K2NaAg3C6N6 (space group P-31m, no. 162) was studied in r2SCAN, where its Vzz at the K nucleus equals 0.26 ×10²¹ V/m², its K-site field-gradient asymmetry parameter equals 0.00, its K quadrupolar coupling magnitude equals 0.385 MHz, its highest-frequency K NQR line equals 0.193 MHz, its Vzz at the Na nucleus equals 0.00 ×10²¹ V/m² and its Vzz at the Ag nucleus equals -33.6 ×10²¹ V/m².
C22H18Br2N2O8 (space group C2/m, no. 12) was studied in r²SCAN+rVV10, where its Vzz at the N nucleus equals 2.79 ×10²¹ V/m², its N-site field-gradient asymmetry parameter equals 0.74, its N quadrupolar coupling magnitude equals 1.38 MHz, its highest-frequency N NQR line equals 1.29 MHz, its Vzz at the Br nucleus equals 74.4 ×10²¹ V/m² and its Br-site field-gradient asymmetry parameter equals 0.06.
Al6FeSi2 (space group P-62m, no. 189) was studied in r2SCAN, where its Vzz at the Fe nucleus equals 7.79 ×10²¹ V/m², its Fe-site field-gradient asymmetry parameter equals 0.03, its Vzz at the Si nucleus equals 1.43 ×10²¹ V/m² and its Si-site field-gradient asymmetry parameter equals 0.02.
Within r2SCAN, CuPtTi2 (space group P2_1/m, no. 11) is found to have a Vzz at the Cu nucleus of 0.31 ×10²¹ V/m², a Cu-site field-gradient asymmetry parameter of 0.04, a Cu quadrupolar coupling magnitude of 1.66 MHz and a highest-frequency Cu NQR line of 0.829 MHz.